Calculated properties

Formula; Case; Method; Remark; Result
amorphous phase of In-Ga-Zn-O with 10:1:1 cation stoichiometry; "O atom (neighbours In at 2.11 Å (which has 5 O), In at 2.15 Å (6 O), In at 2.23 Å (4 O), In at 2.38 Å (6 O); 1.89 Å from the defect) at an O vacancy (charge 0; the missing O was bonded to 3 In; nearest metals In at 2.1 Å, In at 2.2 Å, In at 2.8 Å, In at 3.6 Å and In at 3.6 Å), 1 eV broadening, energies calibrated against the measured ZnO peak"; r2SCAN with half a core hole; "such values missed their lab check; a learned potential made the glass; it may ionize in a larger cell; includes a lasting rearrangement of the glass"; "onset of the O K-edge absorption (where the cross-section reaches 0.25 Mb) 530.58 eV; centroid of the O K-edge absorption (over 528 to 548 eV) 538.38 eV; peak energy of the O K-edge absorption (1st of 2 peaks) 533.2 eV; peak energy of the O K-edge absorption (2nd of 2 peaks) 538.7 eV"
a-InGaO (In:Ga = 1:2); O atom (neighbours Ga at 1.81 Å (which has 4 O), Ga at 1.90 Å (5 O), In at 2.08 Å (5 O)), defect-free, melt-quenched sample 8, broadened by 1 eV, energy scale aligned to the experimental peak of ZnO; r2SCAN with a full core hole; "such values missed their lab check; a learned potential made the glass"; "onset of the O K-edge absorption (where the cross-section reaches 0.25 Mb) 532.38 eV; centroid of the O K-edge absorption (over 528 to 548 eV) 538.94 eV; peak energy of the O K-edge absorption (1st of 2 peaks) 534.7 eV; peak energy of the O K-edge absorption (2nd of 2 peaks) 536.7 eV"
a-GaZnO (Ga:Zn = 2:1); "O atom (neighbours Ga at 1.80 Å (which has 4 O), Ga at 1.81 Å (4 O), Zn at 1.94 Å (4 O); 2.79 Å from the defect) at an O vacancy (charge +2; the missing O was bonded to 2 Ga and 1 Zn; nearest metals Zn at 2.2 Å, Ga at 2.7 Å, Ga at 3.3 Å, Ga at 3.5 Å and Zn at 3.5 Å), 1 eV broadening, energies calibrated against the measured ZnO peak"; r2SCAN with half a core hole; "such values missed their lab check; a learned potential made the glass"; "onset of the O K-edge absorption (where the cross-section reaches 0.25 Mb) 533.00 eV; centroid of the O K-edge absorption (over 528 to 548 eV) 539.49 eV; peak energy of the O K-edge absorption (1st of 2 peaks) 538.1 eV; peak energy of the O K-edge absorption (2nd of 2 peaks) 542.3 eV"
amorphous phase of In-Ga-Zn-O with 3:2:1 cation stoichiometry; O atom (neighbours In at 2.09 Å (which has 5 O), In at 2.09 Å (5 O), Zn at 2.17 Å (5 O), In at 2.39 Å (7 O)), defect-free, melt-quenched sample 6, broadened by 1 eV, energy scale aligned to the experimental peak of ZnO; r2SCAN with half a core hole; "such values missed their lab check; a learned potential made the glass"; "onset of the O K-edge absorption (where the cross-section reaches 0.25 Mb) 531.39 eV; centroid of the O K-edge absorption (over 528 to 548 eV) 538.56 eV; peak energy of the O K-edge absorption (1st of 5 peaks) 533.1 eV; peak energy of the O K-edge absorption (2nd of 5 peaks) 535.6 eV; peak energy of the O K-edge absorption (3rd of 5 peaks) 539.7 eV; peak energy of the O K-edge absorption (4th of 5 peaks) 541.8 eV"
amorphous phase of In-Ga-Zn-O with 1:3:6 cation stoichiometry; O atom (neighbours Zn at 1.86 Å (which has 4 O), Zn at 1.89 Å (4 O), Zn at 1.89 Å (4 O)), defect-free, melt-quenched sample 7, broadened by 1 eV, energy scale aligned to the experimental peak of ZnO; LAK with a full core hole on r2SCAN geometries; "such values missed their lab check; a learned potential made the glass"; "onset of the O K-edge absorption (where the cross-section reaches 0.25 Mb) 531.57 eV; centroid of the O K-edge absorption (over 528 to 548 eV) 538.69 eV; peak energy of the O K-edge absorption (1st of 4 peaks) 533.1 eV; peak energy of the O K-edge absorption (2nd of 4 peaks) 536.2 eV; peak energy of the O K-edge absorption (3rd of 4 peaks) 542.3 eV; peak energy of the O K-edge absorption (4th of 4 peaks) 545.4 eV"
amorphous phase of In-Ga-Zn-O with 2:1:3 cation stoichiometry; O atom (neighbours Ga at 1.84 Å (which has 4 O), In at 2.01 Å (4 O), In at 2.31 Å (6 O)), defect-free, melt-quenched sample 6, broadened by 1 eV, energy scale aligned to the experimental peak of ZnO; r2SCAN with half a core hole; "such values missed their lab check; a learned potential made the glass"; "onset of the O K-edge absorption (where the cross-section reaches 0.25 Mb) 531.06 eV; centroid of the O K-edge absorption (over 528 to 548 eV) 538.73 eV; peak energy of the O K-edge absorption (1st of 3 peaks) 535.3 eV; peak energy of the O K-edge absorption (2nd of 3 peaks) 538.3 eV; peak energy of the O K-edge absorption (3rd of 3 peaks) 545.6 eV"
amorphous phase of In-Ga-Zn-O with 4:1:1 cation stoichiometry; O atom (neighbours In at 2.06 Å (which has 5 O), Zn at 2.13 Å (5 O), In at 2.15 Å (6 O), In at 2.29 Å (7 O)), defect-free, melt-quenched sample 7, broadened by 1 eV, energy scale aligned to the experimental peak of ZnO; r2SCAN with half a core hole; "such values missed their lab check; a learned potential made the glass"; "onset of the O K-edge absorption (where the cross-section reaches 0.25 Mb) 531.39 eV; centroid of the O K-edge absorption (over 528 to 548 eV) 538.66 eV; peak energy of the O K-edge absorption (1st of 2 peaks) 533.7 eV; peak energy of the O K-edge absorption (2nd of 2 peaks) 538.7 eV"
amorphous Ga2O3 (a-Ga2O3); "O atom (neighbours Ga at 1.83 Å (which has 4 O), Ga at 1.94 Å (5 O), Ga at 2.09 Å (5 O); 1.63 Å from the defect) at an O vacancy (charge +2; the missing O was bonded to 3 Ga; nearest metals Ga at 1.9 Å, Ga at 1.9 Å, Ga at 2.0 Å, Ga at 3.1 Å and Ga at 3.2 Å), 1 eV broadening, energies calibrated against the measured ZnO peak"; r2SCAN with a full core hole; "such values missed their lab check; a learned potential made the glass"; "onset of the O K-edge absorption (where the cross-section reaches 0.25 Mb) 532.97 eV; centroid of the O K-edge absorption (over 528 to 548 eV) 538.62 eV; peak energy of the O K-edge absorption (1st of 2 peaks) 534.6 eV; peak energy of the O K-edge absorption (2nd of 2 peaks) 537.2 eV"